Computed values

orthorhombic In2GaAlSb2As2 [No. 25], 2/2 superlattice by DFT-r2SCAN -> electron effective mass 0.03 m₀
SnGeS2Se2 [P3m1], 1 + 1 superlattice by r²SCAN+D3(BJ) -> bulk modulus 36 GPa
hexagonal BaAgAs [No. 194] by DFT-PBE -> G_VRH 29.02 GPa, Young's modulus (Voigt–Reuss–Hill average) 71.44 GPa, elastic constant C11 98.63 GPa, elastic constant C12 30.60 GPa, elastic constant C13 21.23 GPa, elastic constant C33 65.04 GPa
CdInAlS4, sheet, two layers, parallel, S over a deeper S by PBE+D3(BJ) (remark: doubtful) -> EA 4.20 eV
monoclinic Fe2NiPtB4 [No. 6], 1/1 superlattice by DFT-PBEsol -> enthalpy of formation -0.28 eV atom⁻¹
rhombohedral Bi2ScFeO6 [No. 146], 2/2 superlattice by DFT (LDA) -> V/N 12.7 Å³/atom
hcp Nb by RPBE -> density of electronic states g(E) within roughly 0.4 eV on either side of the Fermi level 1.371 states/eV per atom
trigonal In3As2Sb [No. 156] by DFT-PBEsol -> enthalpy of formation -0.13 eV atom⁻¹